Al3AsSb2 [Cm], neutral Al-on-Sb antisite defect (AlSb), -1% biaxial (001) strain, 30-atom supercell, elemental reference states; PET-OMat-S (machine-learned potential); formation energy 2.31 eV
CsRbH2 (cesium rubidium hydride) [R-3m], neutral Rb monovacancy (VRb), 28-site supercell, all Δμ = 0 relative to the elemental phases; MACE-MPA-0 (machine-learned potential); formation energy 1.13 eV
pyrochlore indium digermanate, neutral Ge monovacancy (VGe), 44-site supercell, all Δμ = 0 relative to the elemental phases; DFT (PBE); formation energy 10.78 eV
Nb2W2S7Se [P3m1], neutral Nb interstitial (Nb_i), 36-site supercell, all Δμ = 0 relative to the elemental phases; PBE+D3(BJ); formation energy 1.48 eV
W2MoS6 (tungsten molybdenum sulfide), neutral Mo-on-S antisite defect (MoS) (next to 2 Mo and 1 W) in a sheet, 27-site supercell, all Δμ = 0 relative to the elemental phases; PET-OMat-S (machine-learned potential); formation energy 5.28 eV
Sc2InAl3N6 (scandium indium aluminum nitride) [Cm], neutral In-on-Al antisite defect (InAl) (site 2 of 3), 36-site supercell, all Δμ = 0 relative to the elemental phases; LAK (remark: doubtful: it includes the strain energy of another functional's geometry); formation energy 3.44 eV
Nb-W-Al compound NbWAl6 [P4/mmm], neutral Nb monovacancy (VNb), 32-site supercell, all Δμ = 0 relative to the elemental phases; MS2 (remark: doubtful: it includes the strain energy of another functional's geometry); formation energy 2.40 eV
LiCrSSe [R3m], neutral S monovacancy (VS), 28-site supercell, all Δμ = 0 relative to the elemental phases; RPBE (remark: doubtful: it includes the strain energy of another functional's geometry); formation energy 2.81 eV
InAl2As3 [P3m1], neutral H interstitial, 54-atom cell, from the pure elements; LAK (remark: doubtful: it includes the strain energy of another functional's geometry); formation energy 1.75 eV
sulvanite-type Cu3TaSe4 [P-43m], neutral Se vacancy, 32-atom cell, from the pure elements; DFT (PBE); formation energy 3.63 eV
In2Ga2AlAs5 (indium gallium aluminum arsenide) [Cm], neutral As monovacancy (VAs) (next to 3 Ga and 1 In), 30-site supercell, all Δμ = 0 relative to the elemental phases; DFT-LDA; formation energy 2.82 eV
CsCl-type MgPd [Pm-3m], neutral Pd monovacancy (VPd), supercell of 32 atoms, under magnesium-rich conditions; MACE-MPA-0 (machine-learned potential); formation energy 0.10 eV
SnBiSbS4, neutral Bi-on-Sb antisite defect (BiSb) in a sheet, 28-site supercell, all Δμ = 0 relative to the elemental phases; LAK (remark: doubtful: it includes the strain energy of another functional's geometry); formation energy -0.70 eV
β-niobium subnitride, neutral interstitial O (O_i), supercell of 27 atoms, under nitrogen-rich conditions; MACE-MPA-0 (machine-learned potential); formation energy -1.97 eV
GaAl2Sb3 [P3m1], neutral Al vacancy (site 2 of 2), 24-atom cell, from the pure elements; r2SCAN meta-GGA (remark: doubtful); formation energy 2.64 eV
Li3AsO4 [Pmn21], neutral O vacancy (site 3 of 3), 32-atom cell, from the pure elements; r2SCAN meta-GGA; formation energy 3.44 eV
Na2LiF3 (sodium lithium fluoride) [P-3m1], neutral Na monovacancy (VNa), 24-site supercell, all Δμ = 0 relative to the elemental phases; DFT-LDA (remark: doubtful: it includes the strain energy of another functional's geometry); formation energy 6.44 eV
tetragonal rutile tin(IV) oxide, neutral interstitial Li (Li_i), supercell of 24 atoms, under tin-rich conditions; DFT-LDA (remark: doubtful: it includes the strain energy of another functional's geometry); formation energy -1.61 eV
HfZrC2 (hafnium zirconium carbide) [R-3m], neutral C monovacancy (VC) (next to 6 Zr), 32-site supercell, all Δμ = 0 relative to the elemental phases; DFT (PBEsol); formation energy 1.32 eV
Ga2AlN3 [Cmc21], neutral Ga-on-Al antisite, 24-atom cell, from the pure elements; DFT (PBEsol); formation energy 1.78 eV
SnGeSi3 [R3m], neutral Ge monovacancy (VGe) (site 1 of 2), 30-site supercell, all Δμ = 0 relative to the elemental phases; DFT (PBE) (remark: doubtful: it includes the strain energy of another functional's geometry); formation energy 2.94 eV
WMoSeTe3 [Cm], neutral Te vacancy (site 6 of 6), 24-atom cell, from the pure elements; SevenNet-0 (machine-learned potential) (remark: doubtful: it includes the strain energy of another functional's geometry); formation energy 1.97 eV
tetragonal silver gallium disulfide, neutral Ag monovacancy (VAg), 32-site supercell, all Δμ = 0 relative to the elemental phases; PBEsol+D3(BJ) (remark: doubtful: it includes the strain energy of another functional's geometry); formation energy 1.25 eV
InGaSSe [P-6m2], neutral Se vacancy, 32-atom cell, from the pure elements; DFT-LDA (remark: doubtful: it includes the strain energy of another functional's geometry); formation energy 1.89 eV
Nb3CN2 [Amm2], neutral C interstitial (C_i), 30-site supercell, all Δμ = 0 relative to the elemental phases; PET-MAD-S 1.6 (machine-learned potential); formation energy 3.92 eV
Ta4Co2N (tantalum cobalt nitride) [Fd-3m], neutral interstitial B (B_i), 28-site supercell, all Δμ = 0 relative to the elemental phases; vdW-DF-cx (remark: doubtful: it includes the strain energy of another functional's geometry); formation energy 0.14 eV
germanous oxide [P4/nmm], neutral O monovacancy (VO), supercell of 32 atoms, under germanium-rich conditions; r2SCAN meta-GGA (remark: doubtful: it includes the strain energy of another functional's geometry); formation energy 2.09 eV
SnGeSi2O8 [Cmmm], neutral O monovacancy (VO) (next to 1 O, 2 Si and 1 Sn), 24-site supercell, all Δμ = 0 relative to the elemental phases; r2SCAN meta-GGA; formation energy 4.15 eV
InAlAs2 (indium aluminum arsenide) [P1], neutral As monovacancy (VAs) (site 1 of 6), 24-site supercell, all Δμ = 0 relative to the elemental phases; DFT (PBEsol) (remark: doubtful); formation energy 3.27 eV
Zr4Al2CO [P-3m1], neutral Al monovacancy (VAl), 32-site supercell, all Δμ = 0 relative to the elemental phases; MACE-MPA-0 (machine-learned potential); formation energy 2.12 eV
Ga3Al4P7 (gallium aluminum phosphide) [R3m], neutral interstitial Cu (Cu_i), 42-site supercell, all Δμ = 0 relative to the elemental phases; r2SCAN meta-GGA (remark: doubtful: it includes the strain energy of another functional's geometry); formation energy 2.22 eV
Ta2VC3 (tantalum vanadium carbide) [I4/mmm], neutral C monovacancy (v_C) (next to 5 Ta and 1 V), 30-site supercell, all Δμ = 0 relative to the elemental phases; r2SCAN meta-GGA; formation energy 0.71 eV